Calculated properties

Calculations on AuCoCa2N (space group P4/mmm) with r2SCAN yield a L* (CIELAB colour) of 73, an a* value of 1, a b* value of 4 and a CIELAB chroma of 4.

With r2SCAN, we obtain for Ir3Rh2Ba2B4 (space group Fmmm) a L* (CIELAB colour) of 73, an a* value of 2, a b* value of 6 and a CIELAB chroma of 6.

With r2SCAN, we obtain for Y5NiGa2 (space group Pbam) a L* (CIELAB colour) of 76, an a* value of 3, a b* value of 4 and a CIELAB chroma of 5.

Calculations on DyOsB4 (space group Pbam) with r2SCAN yield a L* (CIELAB colour) of 69, an a* value of 0.00, a b* value of -2 and a CIELAB chroma of 2.

With r2SCAN, we obtain for ZnAg2La3 (space group P4/mmm) a L* (CIELAB colour) of 79, an a* value of -4, a b* value of 3 and a CIELAB chroma of 5.

With r2SCAN, we obtain for AlGa2La3 (space group P4/mmm) a L* (CIELAB colour) of 82, an a* value of -4, a b* value of -2 and a CIELAB chroma of 4.

Calculations on In2CuRh4Fe (space group P4/mmm) with r2SCAN yield a L* (CIELAB colour) of 81, an a* value of 0.00, a b* value of 2 and a CIELAB chroma of 2.

Calculations on Zr3HfGe2C2 (space group P3m1) with r2SCAN yield a L* (CIELAB colour) of 77, an a* value of 0.00, a b* value of 1 and a CIELAB chroma of 1.

Calculations on PdIr2Ta (space group P4/mmm) with r2SCAN yield a L* (CIELAB colour) of 82, an a* value of -2, a b* value of -3 and a CIELAB chroma of 3.

Calculations on Pt2PdB (space group Cmcm) with r2SCAN yield a L* (CIELAB colour) of 81, an a* value of 2, a b* value of 6 and a CIELAB chroma of 6.

Calculations on Rh3Y2Ge (space group P63/mmc) with r2SCAN yield a L* (CIELAB colour) of 81, an a* value of -2, a b* value of 1 and a CIELAB chroma of 2.

Calculations on PtNiY2 (space group P21/m) with r2SCAN yield a L* (CIELAB colour) of 78, an a* value of -2, a b* value of 5 and a CIELAB chroma of 5.

Calculations on AlPt9Nb2 (space group P4/mmm) with r2SCAN yield a L* (CIELAB colour) of 81, an a* value of 0.00, a b* value of -4 and a CIELAB chroma of 4.

With r2SCAN, we obtain for BiIn4Mg5 (space group P4/mmm) a L* (CIELAB colour) of 91, an a* value of 0.00, a b* value of 2 and a CIELAB chroma of 2.

With r2SCAN, we obtain for dysprosium diselenide (space group P4/nmm) a L* (CIELAB colour) of 63, an a* value of 17, a b* value of 23 and a CIELAB chroma of 29.

With r2SCAN, we obtain for CaLa2YS4 (space group P2/m) a L* (CIELAB colour) of 57, an a* value of 8, a b* value of 21 and a CIELAB chroma of 23.